Within rev-vdW-DF2//r2SCAN+rVV10, the reaction O-[C3H9Si]* + InMe3 → O-InMe2* + [C3H9Si]Me (InMe3 = trimethylindium) at a full inhibitor layer of (dimethylamino)trimethylsilane (bound by SiMe3(NMe2) + H* → SiC3H9* + C2H7N; 2.5 per nm²), less one molecule per cell, on OH-terminated amorphous HfO2 (6.7 OH nm⁻²) (supercell area of 1.19 nm²) (remark: not checked against measurements; one patch of a glass that a learned potential made) is found to have an apparent barrier (transition state vs. separated reactants) of 1.36 eV, a surface reaction barrier starting from the adsorbed state of 2.28 eV, an E(adsorbed products) − E(separated reactants) of -0.18 eV and a ΔE_rxn (separated reactants → separated products) of 0.23 eV.
Within transition-state theory on r2SCAN+rVV10, the reaction Ru(EtCp)(NC4H4) → Ru(EtCp)* + NC4H4* (Ru(EtCp)(NC4H4) = (ethylcyclopentadienyl)(pyrrolyl)ruthenium) at a full inhibitor layer of butanethiol (bound by BuSH → C4H9S* + ½ H2; 5.6 per nm²) on TiN (100), bare (A = 1.78 nm², P = 10 Pa) (remark: not checked against measurements; from a constrained structure, not a true saddle; its electronic state is in doubt; the inhibitors move aside, over an unknown barrier; the reference layer relaxed to a lower form; with estimated vibrations) is found to have a log10 of the pre-exponential factor for the reaction from the adsorbed state in s⁻¹ at 250 °C of 12.9 and a log10 of the first-order rate constant for reaction of the adsorbed species, in s⁻¹, at 250 °C of -54.2.
The reaction [C7H5O2]* + HfCl4 → Cl* + [C7H5O2]HfCl3 at a full inhibitor layer of benzoic acid (bound by PhCOOH + OH* → C7H5O2* + H2O; 3.4 per nm²) on OH-terminated amorphous SiO2 (4.1 OH nm⁻²) (supercell area of 1.45 nm²) was studied in rev-vdW-DF2//r2SCAN+rVV10 (remark: not checked against measurements; an unconfirmed saddle; one patch of a glass that a learned potential made; the slab has a lower form), where its apparent barrier (transition state vs. separated reactants) equals 0.42 eV and its surface reaction barrier starting from the adsorbed state equals 1.19 eV.
Within transition-state theory on optB88-vdW//r2SCAN+rVV10, the reaction WOCl4 → WOCl3* + Cl* at a full inhibitor layer of aniline (bound by aniline → C6H6N* + ½ H2; 2.7 per nm²), less one molecule per cell, on bare W(110) (1.48 nm² cell, gas at 10 Pa) (remark: not checked against measurements; an unconfirmed saddle; the product can fall back, so it assumes a further step that takes 1 s; with estimated vibrations) is found to have a common logarithm of the net per-site reaction rate in s⁻¹ at 250 °C, competition from other reactions ignored of 0.8, a common logarithm of the net per-site reaction rate in s⁻¹ at 400 °C, competition from other reactions ignored of 0.6 and a common logarithm of the net per-site reaction rate in s⁻¹ at 550 °C, competition from other reactions ignored of 0.5.